{"compound": "Sc3TlB", "space_group": "R-3m, #166", "system": "Se_B center, 1 in 7", "method": "PBEsol", "substitutional energy [eV]": -2.55}
{"compound": "(001) V3WCr surface", "space_group": "C2/m, #12", "system": "11.7 Å film", "method": "PBEsol", "N(E) within ~0.2 eV of E_F [states/eV per atom]": 0.993}